First-principles data

| compound | space group | system | functional | calculated min. direct gap [eV] |
|---|---|---|---|---|
| B3NPAs | P3m1 | - | RPBE | 0.187 |
| MgCdCl4 | - | free-standing 2D crystal | RPBE | 4.251 |